First-principles data

Compound	Symmetry	Method	E_form [eV atom⁻¹]
RhIrP	Pnma	DFT-r2SCAN	-0.49
InTiTaO6	P21/c	DFT-r2SCAN	-2.85